Cs2SnSb2 in C2/c, neutral Sn vacancy, 30-atom cell, from the pure elements / r2SCAN+D3(BJ) (remark: doubtful: it includes the strain energy of another functional's geometry) / E_form 2.45 eV
Fr2NaInF6 in Fm-3m / PET-MAD-S 1.6 (machine-learned potential) / lowest zone-centre optic mode frequency (negative when imaginary) -29.74 1/cm
pyrite-type ruthenia, S at the O position (S_{O}), 1 in 32 / MACE-MPA-0 (machine-learned potential) / energy of substitution 2.14 eV
AuCu3 in P6_3/mmc, Ag at the Cu position (Ag_{Cu}), 1 in 18 / DFT (PBEsol) / energy of substitution 0.34 eV
In2Al5As6Sb in R3m / hybrid DFT (HSE06) / calculated occupied-unoccupied gap 0.483 eV
Pb5CdSe3Te3 in P3m1, neutral Te monovacancy (V_{Te}) (site 3 of 3), 36-atom cell / hybrid DFT (HSE06) / mean outward NN displacement Δr around the defect -0.149 Å / maximum change in position of a host atom 0.411 Å
In4P2AsSb in Cm, neutral Cu interstitial, 32-atom cell, from the pure elements / SG4 (remark: doubtful: it includes the strain energy of another functional's geometry) / E_form 1.19 eV
CsCaSbBr6 in P312 / DFT (r2SCAN) / electron effective mass 1.26 m₀
Fr2NiCl6 (110) surface in Fm-3m, 14.5 Å film / DFT (PBEsol) / E_vac − E_CBM 5.92 eV
trigonal dilithium hexafluorozirconate (10-10) surface, 12.9 Å film / hybrid DFT (HSE06) / calculated energy band gap 9.06 eV
Al5PAsSb3 (100) surface in Imm2, 8.4 Å film / sX-LDA / calculated min. direct gap 1.149 eV
CaPt3Si (100) surface in I4mm, 8.0 Å film / HSE03 / surface energy σ 1.42 J m-2
Sr2AuCu in P2_1/m / DFT (LDA) / electronic density of states near the Fermi level (within about 0.2 eV) 0.540 states/eV per atom
Ca3Zn2Ge4 in C2/m / PET-OMAD-S (machine-learned potential) / lowest zone-centre optic mode frequency (negative when imaginary) 42.67 1/cm
SrNiTeO6 in P312, neutral Ar interstitial defect (Ar_{i}), 27-atom cell, from the pure elements / hybrid DFT (HSE06) / E_form 4.22 eV
K4AgCl5 (100) surface in I4, 4.8 Å film / hybrid DFT (HSE06) / average nearest-neighbour interatomic distance 2.849 Å / extent of the slab's atomic coordinates along the surface normal 4.596 Å / shortest nearest-neighbor distance 2.563 Å